{"compound": "Ga2AsBi", "space_group": "P-4m2", "system": "-1.5% biaxial strain in the (110) plane", "method": "GGA-PBE", "softest optical mode frequency at q = 0 (negative if unstable) [cm⁻¹]": 44.04}
{"compound": "VZrSi2", "space_group": "Cmmm, No. 65", "method": "GGA-PBE", "softest optical mode frequency at q = 0 (negative if unstable) [cm⁻¹]": 53.37}
{"compound": "Zr3GeO8", "space_group": "P2/m, No. 10", "method": "GGA-PBE", "softest optical mode frequency at q = 0 (negative if unstable) [cm⁻¹]": 95.62}
{"compound": "NiPt2Co", "space_group": "Cmmm, No. 65", "method": "EAM (force field)", "softest optical mode frequency at q = 0 (negative if unstable) [cm⁻¹]": 45.31}